r2SCAN+rVV10 predicts that GaN in the flat-layer P6_3/mmc-type hexagonal structure (planarity imposed), with Be on 8.33% and Sn on 8.33% of cation sites (stress-free, one quasi-random Ga40Be4Sn4N48 cell) (remark: not checked against measurements) has an energy difference from the wurtzite phase, E − E$_{wurtzite}$ of 426.8 meV per formula unit.

GGA-PBEsol gives the band of the C-H stretch of CH3 bonded to N (mixed with the symmetric C-H stretch of CH3 bonded to N; the lower in wavenumber of 2 such; one mode per cell) at the reacting site before the step N-Hf(NH2)(NMe2)2* + NH3 → N-Hf(NH2)2(NMe2)* + HNMe2 (earlier: Hf(NMe2)4 binds at N-H and loses NMe2 as HNMe2, then NH3 replaces the grafted group's NMe2 with NH2, releasing HNMe2) on (0001)-oriented β-Si$_{3}$N$_{4}$ with 6.0 NH$_{2}$ and 6.0 NH surface species per nm² (1.5 nm² cell) (remark: such values missed their lab check in r2SCAN+rVV10) a band position (harmonic approximation) of 2821 cm⁻¹.

r²SCAN predicts that an O atom (bonded to 3 In at 2.03 to 2.11 Å) in amorphous indium zinc oxide with an atomic In:Zn ratio of 5:1 (defect-free, quenched sample 5) (remark: such values missed their lab check; a learned potential made the glass) has a NQCC C_Q for ¹⁷O of 2.78 MHz and an asymmetry η$_{Q}$ of the quadrupole coupling tensor of 0.31.

PBEsol on HSE06 geometries predicts that gold on a lattice site paired with vanadium in an interstitial position in Si (charge 0, spin 1, about C3v symmetry, nucleus: Au with 4 Si at 2.34 to 2.44 Å and 1 V at 2.58 Å, part of the defect, 2.58 Å from the atom with the most spin) has a ∫(ρ↑ − ρ↓) dV over the atom's Voronoi cell of -0.035 electrons.